Calculated properties

| formula | symmetry | functional | total spin magnetic moment with spin-orbit coupling [μB per formula unit] |
|---|---|---|---|
| Rb2GaPu3O12 | C2/m | r2SCAN | 2.79 |
| Ni₃Pt₂ | Pm | r2SCAN | 3.12 |